Computed values

PET-OMAD-S (machine-learned potential) predicts that SnZnSeTe [Cc, #9] has a mean atomic volume of 27 Å3/atom.
r2SCAN+rVV10 gives ordered Mg$_{0.2}$Hg$_{0.4}$Zn$_{0.4}$Se [R3m, #160] a mean atomic volume of 26 Å3/atom.